First-principles data

| Crystal | Symmetry | System | Method | Result |
|---|---|---|---|---|
| SrCO3 | R3m | - | DFT-LDA | conduction-band effective mass 0.79 mₑ |
| SrCaAg2 | Amm2 | - | PET-OMat-S (machine-learned potential) | isotropic shear modulus μ (Hill approximation) 15.08 GPa; Hill-averaged Young's modulus 38.91 GPa; Hill-averaged Poisson ratio 0.290; longitudinal sound velocity vl (polycrystalline) 3.268 km s⁻¹; transverse acoustic velocity vT in polycrystalline form 1.776 km s⁻¹; θD from elastic constants 190.2 K |
| CaCdZn2Te4 | P-4m2 | - | GGA-PBEsol | min. optical phonon freq. at Γ (imag. as negative) 21.43 cm-1 |
| Sn3Pb2Si3 | P3m1 | +1% biaxial strain in the (10-10) plane | optPBE-vdW | elastic strain energy 1.626 meV atom⁻¹ |